First-principles data

## PdBiSe (palladium bismuth selenide) [#198], (001)-oriented surface, 9.6 Å slab
r²SCAN results
density of states within about 0.2 eV of the Fermi level: 0.466 states/eV per atom

## Ba8Ca [I4/mmm], (100) surface, 19.1 Å film
HSE06 results
density of states within about 0.2 eV of the Fermi level: 1.323 states/eV per atom

## CaPdCuGa2 intermetallic [#119]
GGA-PBEsol results
density of states within about 0.2 eV of the Fermi level: 0.459 states/eV per atom
shear modulus (Hill average): 14.61 GPa
Young's modulus (Hill average): 41.24 GPa
elastic constant C11: 108.7 GPa
elastic constant C12: 43.07 GPa
elastic constant C13: 84.40 GPa

## V3GaC (vanadium gallium carbide) [#63], (110)-oriented surface, 5.7 Å slab
r2SCAN+SOC results
density of states within about 0.2 eV of the Fermi level: 0.844 states/eV per atom

## Ta3TiC3Si [#8]
WC results
density of states within about 0.2 eV of the Fermi level: 0.340 states/eV per atom

## Ba3Cu2Si4 (barium copper silicide) [#12]
r2SCAN-L results
density of states within about 0.2 eV of the Fermi level: 0.599 states/eV per atom

## MoCo3Si5 (molybdenum cobalt silicide) [#156], (11-20)-oriented surface, 7.5 Å slab
r²SCAN results
density of states within about 0.2 eV of the Fermi level: 0.453 states/eV per atom

## MoCS (010) surface [#36], 5.0 Å slab
LDA results
density of states within about 0.2 eV of the Fermi level: 0.307 states/eV per atom